First-principles data

r2SCAN+rVV10 run on double perovskite lanthanum magnesium titanate finished: formation energy = -3.63 eV per atom
HSE06+D3 run on Hg2Ge2AsP3 [Cmm2] finished: formation energy = 0.07 eV per atom